Q: What does r2SCAN+rVV10 give for Sr$_{3}$In$_{2}$As$_{4}$ (No. 58)?
A: The d$_{NN}$(In–As) is 2.65 angstrom and the d$_{NN}$(Sr–As) is 3.07 angstrom.

Task: estimate the hybrid DFT (HSE06) result for LiTlNbF$_{6}$ (No. 163).
Answer: calculated minimum direct band gap 2.40 eV

Q: What does DFT (r2SCAN) give for La$_{2}$Al$_{3}$Ge (No. 187)?
A: The absorption cross section per unit volume of a small sphere in water from 400 to 700 nm is 16 μm²/μm³ and the absorption cross section per unit volume of a small sphere in water from 700 to 1350 nm is 4.5 μm²/μm³.

Q: What does DFT (r2SCAN) give for Mn$_{6}$NiRh (No. 123)?
A: The bulk modulus B$_{0}$ is 115 GPa.

Task: estimate the DFT (r2SCAN) result for Ag$_{3}$GeBr$_{2}$F$_{6}$ (No. 12).
Answer: Ag 4d PDOS per atom integrated over occupied states 9.8, DOS-weighted average of E − E$_{F}$ over occupied Ag 4d states -2.26 eV, Ge 4s PDOS per atom integrated over occupied states 0.5, DOS-weighted average of E − E$_{F}$ over occupied Ge 4s states -8.60 eV, Ge 4p PDOS per atom integrated over occupied states 0.7 and DOS-weighted average of E − E$_{F}$ over occupied Ge 4p states -5.83 eV

Q: What does DFT (r2SCAN) give for Ti3Ni (Cmcm)?
A: The product of resistivity and electron mean free path along the least favourable axis is 23.5 ×10⁻¹⁶ Ω m².

Q: What does r2SCAN shifted to the HSE06 gap give for BaBOF$_{3}$ (No. 14)?
A: The direct absorption onset at α = 1 μm⁻¹ is 9.62 eV, the calculated absorption threshold measured from the band-gap energy is 0.49 eV, the direct absorption onset at α = 10 μm⁻¹ is 10.09 eV, the direct absorption coefficient at 589 nm is 0.00 per μm and the photovoltaic efficiency limit of a 0.5 μm film from direct optical transitions is 0.0 %.

Q: What does DFT (r2SCAN) give for Sc$_{2}$NiCu (No. 123)?
A: The Sc 3d PDOS per atom integrated over occupied states is 2.0, the DOS-weighted average of E − E$_{F}$ over occupied Sc 3d states is -2.06 eV, the Ni 3d PDOS per atom integrated over occupied states is 8.9, the DOS-weighted average of E − E$_{F}$ over occupied Ni 3d states is -2.12 eV, the Cu 3d PDOS per atom integrated over occupied states is 9.7 and the DOS-weighted average of E − E$_{F}$ over occupied Cu 3d states is -3.34 eV.

Q: What does r2SCAN+U give for Co$_{3}$AlO$_{6}$ (No. 12)?
A: The cell volume per atom is 10 Å³ per atom.

Q: What does DFT (r2SCAN) give for ScNi$_{3}$P$_{2}$ (No. 12) (remark: metallic, and in good metals electrons carry most of the heat)?
A: The B/G is 2.16, the longitudinal speed of sound is 6.85 km/s, the shear wave velocity is 3.66 km/s, the mean sound speed is 4.09 km/s, the characteristic Debye temperature Θ is 525 K and the amorphous limit of the lattice thermal conductivity is 1.5 W/m·K.

Q: What does DFT (r2SCAN) give for SrGaO(BO$_{3}$) (No. 55)?
A: The VB1–VB2 splitting is 0.00 eV.

Task: estimate the DFT (r2SCAN) result for Rh$_{2}$Pd$_{2}$Pt (No. 63).
Answer: Rh 4d PDOS per atom integrated over occupied states 8.1, DOS-weighted average of E − E$_{F}$ over occupied Rh 4d states -2.98 eV, Pd 4d PDOS per atom integrated over occupied states 9.2, DOS-weighted average of E − E$_{F}$ over occupied Pd 4d states -2.74 eV, Pt 5d PDOS per atom integrated over occupied states 8.8 and DOS-weighted average of E − E$_{F}$ over occupied Pt 5d states -3.69 eV

Task: estimate the DFT (r2SCAN) result for Pd$_{2}$Au$_{6}$Ga (No. 2).
Answer: free-carrier plasma frequency 6.64 eV, rms band velocity at the Fermi level 9.26 ×10⁵ m/s, interconnect figure of merit ρλ 10.7 ×10⁻¹⁶ Ω m², ħω_p,min 6.34 eV, maximum plasma frequency 6.99 eV and product of bulk resistivity and mean free path (ρ$_{0λ}$) along the optimal axis 9.85 ×10⁻¹⁶ Ω m²

Q: What does r2SCAN+U shifted to the HSE06 gap give for MgInVO4 (P41)?
A: The ordinary-ray index of refraction at a wavelength of 589 nm is 1.96 and the refractive index along the c axis at 589 nm is 2.03.

Q: What does DFT (r2SCAN) give for strontium chromate (SrCrO$_{4}$) (No. 141)?
A: The bulk modulus B$_{0}$ is 67 GPa.

Task: estimate the r2SCAN+U result for CsCuNiF$_{5}$ (No. 74).
Answer: cesium electric field gradient (V$_{zz}$) 7.06 ×10²¹ V/m², EFG asymmetry parameter η at the Cs site 0.20, Cs quadrupolar coupling constant C$_{Q}$ (absolute value) 0.585 MHz, position of the highest-frequency peak in the cesium NQR spectrum 0.125 MHz, copper electric field gradient (V$_{zz}$) -9.38 ×10²¹ V/m² and EFG asymmetry parameter η at the Cu site 0.02